Computed values

r2SCAN on r2SCAN+rVV10 geometries gives a vacuum-separated Hf0.5Zr0.5O2 (001) slab containing 6 cation planes and constructed from the non-centrosymmetric orthorhombic structure (space group Pca2_1) (polar axis c, Hf and Zr in alternate planes, at -1.5% biaxial strain, with 1 × (OH⁻ added on the positive face and H⁺ added on the negative face) per 26 Å² cell) (remark: not checked against measurements) a surface energy per unit area (mean of both faces, relative to the equally strained crystal and free H2O at 0 K) of 1.29 J/m², an energy relative to the bulk monoclinic (P21/c) phase without strain and free H2O at 0 K of 429.9 meV per cation and an energy of the bulk counterpart under the same strain above the strain-free bulk P21/c phase of 85.7 meV per cation.